Within HSE06, dicobalt carbide (Co$_2$C) (Pnnm, No. 58) (-2.25% equibiaxial strain in (001)) (remark: without LO-TO splitting) is found to have a highest Γ-point phonon frequency of 729 cm-1.

Within PBEsol, Zr$_2$TiCu (P4/mmm, No. 123) is found to have a Debye temperature from elastic constants of 334.2 K.

Hf2TiGeC4 (P3m1) was studied in PBEsol, where its B$_0$ equals 160 GPa.

YTiCu (P4/nmm, No. 129) was studied in MACE-MPA-0 (machine-learned potential), where its Hill shear modulus equals 18.74 GPa, its Hill-averaged Young's modulus equals 51.27 GPa, its c$_{11}$ equals 81.64 GPa, its c$_{12}$ equals 67.10 GPa, its c$_{13}$ equals 52.35 GPa and its c$_{33}$ equals 78.55 GPa.

WRuCu$_2$ (Amm2, No. 38) was studied in TM (remark: doubtful: it includes the strain energy of another functional's geometry), where its E$_{form}$ equals 0.23 eV per atom.

Within rVV10, Mo3S3Se2Te (P3m1) (-0.8% uniaxial strain along [1-100]) is found to have an average volume per atom of 20.5 Å³ per atom.

BaTa$_2$Se$_6$ (P-31m, No. 162) was studied in TPSS, where its average volume per atom equals 31.2 Å³ per atom.

Within PET-OMat-S (machine-learned potential), TaVPt$_2$ (Fmmm, No. 69) is found to have a Γ-point frequency of the computational cell's topmost phonon branch of 247.3 cm-1.